Calculated properties

crystal	case	theory	remark	static permittivity perpendicular to c (at fixed strain)	static permittivity along c (at fixed strain)
wurtzite ZnO with uncompensated vacancies on 4.17% of the O sites	stress-free, Zn48O46 cell	LDA	not checked against measurements	9.59	10.26
wurtzite GaN with Sr on 4.17% of the cation sites and Sn on 4.17% of the cation sites	stress-free, one quasi-random Ga44Sr2Sn2N48 cell	LDA	not checked against measurements	10.27	11.48
yttrium-doped wurtzite Al$_{0.75}$Sc$_{0.25}$N (8.33% of cation sites)	(0001) epitaxial film, -3% biaxial strain, alloy modeled by one Al$_{32}$Sc$_{12}$Y$_{4}$N$_{48}$ SQS	r2SCAN+rVV10	not checked against measurements	9.50	11.73
titanium-doped wurtzite ZnO (2.08% of the cation sites) with 2.08% compensating cation vacancies	0 GPa, Zn$_{46}$TiO$_{48}$ quasirandom supercell, single configuration	r2SCAN+rVV10	not checked against measurements	8.92	9.95